Simulation summary

PBE+D3(BJ) predicts that TlGaSeTe (space group P6̄m2) (-1.5% biaxial strain in the (0001) plane) has a strain energy per atom of 3.229 meV atom⁻¹ and an average in-plane stress (tensile positive) of -1.128 GPa.
DFT (PBE) gives ordered AlAs₀.₅Sb₀.₅ (space group P4̄m2) a V/N of 26.8 A^3/atom.
PET-OMat-S (machine-learned potential) gives La₂Au₂GeIn (space group P3m1) (+3% uniaxial strain along [1-100], other dimensions held) a strain energy per atom of 7.225 meV atom⁻¹ and a stress along the uniaxial loading direction (positive for tension) of 2.980 GPa.
DFT (PBE) predicts that a two-dimensional (2D) nanosheet of ordered WS₀.₅Se₁.₅ has a lattice parameter along the a axis of 3.287 Å, a b lattice parameter of 5.689 Å, a mean nearest-neighbour (NN) spacing of 2.483 Å and a thickness d from the bottommost to the topmost atom of 3.414 Å.